Compound  Symmetry  Theory  Remark  Result
Y2Rh3Ir2B4  Fmmm  r²SCAN  -  Re(ε) at 633 nm 1.0; ε_2 at 633 nm 21
Sc4Mg3Zr  P4/mmm  r²SCAN  -  Bader volume averaged over Sc sites 18.1 Å³; Bader volume averaged over Mg sites 27.2 Å³; Bader volume averaged over Zr sites 34.8 Å³
RhPt3Al  Cmcm, #63  r²SCAN  -  plasma frequency 3.98 eV; v_F,rms 3.40 ×10⁵ m/s; ρ_0λ product 11.8 ×10⁻¹⁶ Ω m²; smallest intraband plasma frequency 2.20 eV; largest principal plasma frequency 4.66 eV; best-axis ρλ 8.54 ×10⁻¹⁶ Ω m²
C12H12N2O7  P21212  r²SCAN+rVV10  -  avg. Bader charge (C) 0.58 e; avg. Bader charge (H) 0.38 e; avg. Bader charge (O) -1.24 e; avg. Bader charge (N) -1.38 e
TiMnPt6  P4/mmm, #123  r²SCAN  -  relative change in magnetic moment per unit volumetric strain, (dM/M)/(dV/V) 0.40; bulk modulus 241 GPa
Sc2Ru3Zn  R-3m, #166  r²SCAN  -  enthalpy of formation -0.38 eV/atom
LiCe2CuO2Te2  P-4m2  r²SCAN  -  density-of-states mass of conduction electrons 4.4 m₀; N_c at 300 K 2.3e+20 cm⁻³; energy offset of the next same-spin conduction band 0.09 eV; hole DOS effective mass 31 m₀; hole effective density of states (Nv) at 300 K 4.3e+21 cm⁻³; splitting between the top valence band and the next same-spin band 0.00 eV
BaCaMg2Au4  R-3m  r²SCAN  -  avg. Bader charge (Ba) 1.29 e; avg. Bader charge (Ca) 1.43 e; avg. Bader charge (Mg) 1.51 e; avg. Bader charge (Au) -1.44 e
RbLiPuCl5  C2/c  r²SCAN+rVV10 shifted to the HSE06 gap  -  refractive index extrapolated to infinite wavelength 1.61; electronic part of the relative permittivity (ε_el) 2.60; RI at 589 nm 1.63; Δn (long-wavelength limit) 0.013; birefringence value (Δn) at λ = 589 nm 0.010; Abbe coefficient 45
K2CuTaSe4  Fddd, #70  r²SCAN+rVV10  -  K 3p electron count per atom (filled states) 6.0; occupied K 3p band centre relative to the VBM -13.74 eV; Cu 3d electron count per atom (filled states) 9.7; occupied Cu 3d band centre relative to the VBM -1.83 eV; Ta 5d electron count per atom (filled states) 3.9; Se 4p electron count per atom (filled states) 4.7
Ca3Mn2Cu2Sb4  P-3m1  r²SCAN  -  max. atomic-sphere spin moment m_s 4.22 μB
SrNiCuGa  R3m, #160  r²SCAN  -  colour parameter L* 77; a* value 2; b* 3; CIELAB chroma 3
Ca2Pt2Ga3Sn  Cm, #8  r²SCAN  -  Im ε_inter at ħω = 3 eV 12; Im ε_inter at ħω = 5 eV 7.2
PdPt3  Pm-3m  r²SCAN  -  stiffness coefficient c11 297 GPa; stiffness coefficient c12 212 GPa; stiffness coefficient c44 76.2 GPa
SrNi2TeO6  R3, #146  r²SCAN+U  -  electron effective mass in the ab plane 0.42 m₀; m_e* along c 0.34 m₀
Ni3RuRh3  P6_3/m, #176  r²SCAN  -  cell volume per atom 12.5 Å^3/atom
Sc6Ag2CO  Fm-3m, #225  r²SCAN  -  DOS at the Fermi level 0.69 per eV per atom
RbEuS2  R-3m, #166  r²SCAN+rVV10  -  Rb 4p electron count per atom (filled states) 6.0; occupied Rb 4p band center relative to the Fermi level -10.31 eV; Eu 5d electron count per atom (filled states) 1.8; Eu 4f electron count per atom (filled states) 6.4; occupied Eu 4f band center relative to the Fermi level -0.98 eV; S 3p electron count per atom (filled states) 4.8
Mg14ZnAlO16  Pmmm, #47  r²SCAN  -  luminous transmittance of a 10 nm thick film 91 %; spectral width of the indefinite-permittivity range 1.14 eV; average interband ε₂ between 800 and 2500 nm 0.15
LiBa3IrO6  C2/c, #15  r²SCAN  -  cell volume per atom 15.5 Å^3/atom
LaRh2Al9  P6/mmm, #191  r²SCAN  -  average interband ε₂ between 800 and 2500 nm 29
La2Pd4AuSb3  P-4m2, #115  r²SCAN  -  ρ 9.40 g/cm³
SrFe6Ge6  P6/mmm, #191  r²SCAN  metallic, and in good metals electrons carry most of the heat  ratio of bulk modulus to shear modulus 1.51; longitudinal wave velocity 5.34 km/s; S-wave velocity V_S 3.17 km/s; mean sound velocity v_m 3.51 km/s; Debye temp. 426 K; minimum lattice thermal conductivity 1.1 W/mK
HoCuS2  Pnma, #62  HSE06  4f levels left out  calculated E_g^dir 2.70 eV
PaPuP2  R-3m, #166  r²SCAN  -  wavelength of the dip in reflectivity 510 nm; reflectance at the dip 32 %
PaGeO4Br  C2/m, #12  HSE06  -  calculated E_g^dir 3.05 eV; calculated band gap including spin-orbit coupling 2.92 eV; calculated lowest direct bandgap including spin-orbit interaction 2.92 eV
Ca2Mg4Zn  R-3m, #166  r²SCAN  -  cell volume per atom 25.3 Å^3/atom
Y5Ru2Au  I4/mcm  r²SCAN  -  reflectivity (450 nm) 56 %; reflectivity (550 nm) 60 %; reflectivity (633 nm) 58 %; reflectivity (650 nm) 58 %
Cs2Cd2AsP  P4mm, #99  r²SCAN  -  r2SCAN E_g w/o SOC 0.58 eV
Ge2P2S6  Pc  r²SCAN+rVV10  -  electron effective mass 0.84 m₀
BaAg3Zn2  Cmcm, #63  r²SCAN  -  Re(ε) at 633 nm -13; ε_2 at 633 nm 14
HgAuO2  P-1, #2  r²SCAN  -  cell volume per atom 15.1 Å^3/atom